Computed values

α-cristobalite SiO2(101) with 4.9 single silanols per nm², etch step (*O)SiF3 + HCl(g) + NH3(g) → *OH + NH3(g) + SiClF3(g) (HCl breaking the last Si-O back bond, with NH3 as the proton's relay; once the site has reacted with 2 HF), 1.63 nm² cell
functional: r2SCAN+rVV10
remark: this method missed its lab check on barriers; a higher saddle may lie on the way; the saddle covers only a later part of the step; the saddle covers only part of the step
reverse activation energy from an intermediate: 0.50 eV